At the hybrid DFT (HSE06) level, Si migration by the interstitial mechanism in BN (F-43m) (path: the lowest for long-range travel, charge +2) (remark: a rival form or path lies close; not checked against measurements) shows a ΔVm (> 0 if the migration barrier rises under compression) of -1.6 Å^3, a rate of change of the diffusion barrier with equibiaxial tensile strain in the (001) plane, lowest value over orientations of 7 meV/%, a rate of change of the diffusion barrier with equibiaxial tensile strain in the (001) plane, highest value over orientations of 157 meV/%, a min. dE_m/dε over orientations (uniaxial stress ∥ [110], tensile ε > 0) of -103 meV/% and a (∂Em/∂ε)_max over orientations, uniaxial stress along [110], tension positive of 174 meV/%. At the DFT (r2SCAN) level, Br migration by the interstitial mechanism in rutile GeO2 (P42/mnm) (path: the lowest for long-range travel, charge -1) (remark: a rival form or path lies close; not checked against measurements) shows a ΔVm (> 0 if the migration barrier rises under compression) of 0.8 Å^3, a rate of change of the diffusion barrier with equibiaxial tensile strain in the (001) plane of -144 meV/%, a min. dE_m/dε over orientations (uniaxial stress ∥ [100], tensile ε > 0) of -48 meV/% and a (∂Em/∂ε)_max over orientations, uniaxial stress along [100], tension positive of -29 meV/%. According to DFT (r2SCAN), Ga_i migration in cubic CaF2 (path: the lowest for long-range travel, charge +1) (remark: a rival form or path lies close; not checked against measurements) has a ΔVm (> 0 if the migration barrier rises under compression) of 10.3 Å^3, a rate of change of the diffusion barrier with equibiaxial tensile strain in the (001) plane, lowest value over orientations of -112 meV/%, a rate of change of the diffusion barrier with equibiaxial tensile strain in the (001) plane, highest value over orientations of -59 meV/%, a min. dE_m/dε over orientations (uniaxial stress ∥ [110], tensile ε > 0) of -66 meV/% and a (∂Em/∂ε)_max over orientations, uniaxial stress along [110], tension positive of 26 meV/%. According to DFT (PBEsol), Co_i migration in theta-Al2O3 (path: the lowest for long-range travel along one line, charge 0) (remark: a rival form or path lies close; not checked against measurements) has a ΔVm (> 0 if the migration barrier rises under compression) of 0.5 Å^3. According to hybrid DFT (HSE06), Pd migration by the interstitial mechanism in zinc-blende InP (F-43m) (path: the lowest for long-range travel, charge 0) (remark: the same calculation in r2SCAN missed its lab check) has a ΔVm (> 0 if the migration barrier rises under compression) of 1.0 Å^3, a rate of change of the diffusion barrier with equibiaxial tensile strain in the (001) plane, lowest value over orientations of -5 meV/%, a rate of change of the diffusion barrier with equibiaxial tensile strain in the (001) plane, highest value over orientations of -3 meV/%, a min. dE_m/dε over orientations (uniaxial stress ∥ [110], tensile ε > 0) of -22 meV/% and a (∂Em/∂ε)_max over orientations, uniaxial stress along [110], tension positive of 16 meV/%.